DFT results

We ran MS2 on TaNbFe2Co2Ga2 (P-4m2) (remark: doubtful: it includes the strain energy of another functional's geometry) and found that its E_mix (ref. NbFeCoGa and TaFeCoGa, both F-43m) is -0.281 meV atom⁻¹.